Calculated properties

antipolar orthorhombic (Pbca) HfO2, clamped to the polar phase's (101) plane at -2% biaxial strain, in its own lowest orientation
functional: LDA
remark: not checked against measurements
shortest edge length of the pseudo-cubic unit cell: 4.878 Å
intermediate pseudocubic lattice parameter: 4.986 Å
length of the longest pseudocubic cell edge: 5.170 Å